First-principles data

[r2SCAN] CsH5I2O6F4 in P21/c: ΔHf = -1.24 eV/atom
[r2SCAN] orthorhombic YAuO3 in Pbcm: first-order pressure coefficient of the electronic gap = 16.0 meV/GPa, theoretical ∂Eg/∂(ln V) = -1.98 eV, theoretical V(∂Eg^dir/∂V) = -2.09 eV, B = 124 GPa
[r2SCAN] orthorhombic Nb3V5 in Cmmm: atomic volume = 15.2 Å^3/atom
[r2SCAN] Au6ZnSn in C2/m: mean atoms-in-molecules (AIM) basin volume for Au = 19.6 Å^3, mean atoms-in-molecules (AIM) basin volume for Zn = 12.0 Å^3, mean atoms-in-molecules (AIM) basin volume for Sn = 17.4 Å^3